When the etch step (*O)SiF3 + HF(g) + HF(g) → *OH + HF(g) + SiF4(g) (HF breaking the last Si-O back bond, with a second HF as the proton's relay; once the site has reacted with 2 HF) on amorphous SiO2 slab carrying 4.1 F atoms per nm² of surface (at the Si that starts bonded to F at 1.56, F at 1.57, F at 1.57 and O at 1.60 Å, whose 1.60 Å bond breaks, 1.45 nm² cell) is calculated with transition-state theory on HSE06-D3(BJ)//r2SCAN+rVV10 with a ωB97M-V cluster correction (remark: r2SCAN+rVV10 missed its lab check on barriers; one patch of a glass that a learned potential made; one site of one small amorphous model; the surface is metastable, as it has a lower form), the log base 10 of the per-second reaction rate constant of the adsorbed species at 25 °C is -10.8, the log base 10 of the per-second reaction rate constant of the adsorbed species at 250 °C is -1.7 and the log base 10 of the per-second reaction rate constant of the adsorbed species at 600 °C is 3.2.